Simulation summary

HSE06 predicts that Cd3S2Te in C2/m has a calculated bandgap of 0.00 eV.
PBE predicts that the (11-20) surface of AgRu in P-6m2 (4.0 Å film) has a calculated bandgap of 0.00 eV.
vdW-DF-C09 gives an ultrathin sheet of WV2MoO10 in P-4 (2 layers thick) a calculated bandgap of 0.00 eV.
PBEsol gives ordered MgSe0.25Te0.75 in P3m1 a calculated bandgap of 1.85 eV.